First-principles data

At the DFT (r2SCAN) level, BaWO3(SeO3) (space group P21/c) shows a field gradient Vzz (Se) of -35.5 ×10²¹ V/m² and a field gradient's asymmetry (Se) of 0.03.
According to r²SCAN+rVV10, C12H17NO3S (space group P-1) has a field gradient Vzz (N) of -7.91 ×10²¹ V/m², a field gradient's asymmetry (N) of 0.03, a quadrupole coupling size (N) of 3.91 MHz, a highest NQR line (N) of 2.96 MHz, a field gradient Vzz (S) of -1.09 ×10²¹ V/m² and a field gradient's asymmetry (S) of 0.45.
According to DFT (r2SCAN), SnNiTi (space group Pnma) has a field gradient Vzz (Ti) of -1.19 ×10²¹ V/m², a field gradient's asymmetry (Ti) of 0.84, a quadrupole coupling size (Ti) of 7.11 MHz, a highest NQR line (Ti) of 1.41 MHz, a field gradient Vzz (Ni) of -1.88 ×10²¹ V/m² and a field gradient's asymmetry (Ni) of 0.57.
According to DFT (r2SCAN), Pd8NbTa2 (space group C2/m) has a field gradient Vzz (Ta) of 3.68 ×10²¹ V/m², a field gradient's asymmetry (Ta) of 0.35, a quadrupole coupling size (Ta) of 282 MHz, a highest NQR line (Ta) of 59.7 MHz, a field gradient Vzz (Nb) of -2.96 ×10²¹ V/m² and a field gradient's asymmetry (Nb) of 0.38.